Simulation summary

compound  symmetry  system  functional  result
Ni₂Co₃  R3̄m, No. 166  -  DFT (PBEsol)  unit-cell edge length a 2.447 Å; unit-cell edge length c 30.07 Å; D_calc 9.402 g/cc; mean nearest-neighbour distance 2.446 Å; smallest interatomic separation 2.446 Å
ZnLiNaSe₂ (110)  C2/m, No. 12  thickness t = 11.4 Å  r2SCAN meta-GGA  calculated bandgap 2.45 eV
Zr₃CaN₄  P6₃/mmc, No. 194  titanium-for-zirconium substitution (Ti_Zr) (site 2 of 2), 1 of 18 replaced  DFT (PBEsol)  substitutional energy 0.58 eV
Sn₂Pb₃SeTe₄  Cm, No. 8  phosphorus-for-tellurium substitution (P_Te) (site 2 of 4), 1 of 12 replaced  MACE-MPA-0 (machine-learned potential)  substitutional energy 1.34 eV
TiF3  Pm-3m  Ru substituting for Ti, 1 in 8  r2SCAN meta-GGA  substitutional energy 6.57 eV
BaH₂At  Cm, No. 8  -  HSE06 hybrid DFT  calculated largest energy gap near the Fermi level 3.682 eV; calculated energy gap between occupied and unoccupied states 3.682 eV
NiIrY₂ (110)  Fm3̄m, No. 225  thickness t = 4.8 Å  DFT (PBEsol)  workfunction 3.02 eV
ullmannite-type BiIrSe (001)  -  thickness t = 6.3 Å  r²SCAN+D3(BJ)-ATM  surface energy γ 1.08 J/m^2